r2SCAN predicts that Zn3P2S8 in P-4n2 has a mean Bader charge on zinc atoms of 0.97 e, a mean Bader charge on phosphorus atoms of 1.57 e and a mean Bader charge on sulfur atoms of -0.76 e.
r2SCAN predicts that KGaO2 in Pbca has a mean Bader charge on potassium atoms of 0.84 e, a mean Bader charge on gallium atoms of 1.91 e and a mean Bader charge on oxygen atoms of -1.37 e.
r²SCAN+U predicts that Fe1 La2 O6 Pt1 in P$\bar{1}$ has a mean Bader charge on lanthanum atoms of 2.15 e, a mean Bader charge on iron atoms of 1.51 e, a mean Bader charge on platinum atoms of 1.51 e and a mean Bader charge on oxygen atoms of -1.22 e.
r2SCAN predicts that Ag1 K1 O7 S2 in P$\bar{1}$ has a mean Bader charge on potassium atoms of 0.91 e, a mean Bader charge on silver atoms of 0.79 e, a mean Bader charge on sulfur atoms of 3.97 e and a mean Bader charge on oxygen atoms of -1.38 e.
r2SCAN gives Ba1 Rh6 Sb3 Si1 in P$\bar{6}$m2 a mean Bader charge on barium atoms of 1.16 e, a mean Bader charge on rhodium atoms of -0.44 e, a mean Bader charge on silicon atoms of 0.79 e and a mean Bader charge on antimony atoms of 0.22 e.
r2SCAN gives Ba2AuGeSi2 in Fmmm a mean Bader charge on barium atoms of 1.27 e, a mean Bader charge on gold atoms of -1.07 e, a mean Bader charge on germanium atoms of -0.73 e and a mean Bader charge on silicon atoms of -0.37 e.
r2SCAN predicts that Cr1 Ni4 Ru1 in C2/m has a mean Bader charge on chromium atoms of 0.87 e, a mean Bader charge on nickel atoms of -0.16 e and a mean Bader charge on ruthenium atoms of -0.23 e.
r2SCAN predicts that Ge1 Ni3 Sc2 in R$\bar{3}$m has a mean Bader charge on scandium atoms of 1.51 e, a mean Bader charge on nickel atoms of -0.79 e and a mean Bader charge on germanium atoms of -0.65 e.